Computed values

Formula & Symmetry & Method & Remark & Bulk modulus [GPa] \\
\hline
TiZnIn & P6$_{3}$/mmc & HSE12s & - & 104 \\
ScNb$_{2}$Al$_{4}$ & I4/mmm & PET-OMat-S (machine-learned potential) & - & 107 \\
TaFeAs & P$\bar{6}$2m & HSE06 hybrid DFT & doubtful: it relaxed to a cell whose proportions differ from the given one's by over 8% & 155 \\
CoAg7 & Fm-3m & r2SCAN meta-GGA & not the ground state & 108 \\
Fe2PtNi3 & P4/mmm & PET-OMat-S (machine-learned potential) & - & 192 \\
Cd$_{2}$Hg$_{3}$ZnS$_{6}$ & P3m1 & PET-OMat-S (machine-learned potential) & - & 53 \\
Mg$_{2}$ScVO$_{6}$ & R3 & DFT (PBEsol) & - & 149 \\
Ag$_{6}$Pd & R$\bar{3}$ & MACE-MPA-0 (machine-learned potential) & - & 92 \\